Computed values

[PET-OMat-S (machine-learned potential)] orthorhombic TiTa3Si2 in #42: lowest optical phonon frequency at Γ (imaginary shown as negative) = 106.3 cm-1
[PET-OMat-S (machine-learned potential)] Sc4Zr2Al2ON in I4/mmm, on the lattice of Sc4Zr2In2ON: lowest optical phonon frequency at Γ (imaginary shown as negative) = 85.93 cm-1
[PBEsol] InSnCu4 in F-43m: lowest optical phonon frequency at Γ (imaginary shown as negative) = 56.46 cm-1
[MACE-MPA-0 (machine-learned potential)] tetragonal CaGeC in #129: lowest optical phonon frequency at Γ (imaginary shown as negative) = 73.24 cm-1
[r2SCAN] stannite-type Cu2HgSnTe4, under biaxial strain of +2.25% in the (001) plane: lowest optical phonon frequency at Γ (imaginary shown as negative) = 36.43 cm-1
[HSE06] trigonal Mg6Ir2Cu in #164: lowest optical phonon frequency at Γ (imaginary shown as negative) = 49.75 cm-1
[PBEsol] Rb2BrI in R-3m: lowest optical phonon frequency at Γ (imaginary shown as negative) = 56.90 cm-1
[HSE06] rhombohedral Nb2Cr3Co in #166: lowest optical phonon frequency at Γ (imaginary shown as negative) = 157.0 cm-1